* MgZr$_{2}$In (space group I4/mmm, #139), H$_{\mathrm{i}}^{×}$, 32-atom cell: r²SCAN+SOC DOS within ~0.4 eV of E$_{F}$ 0.793 states/eV per atom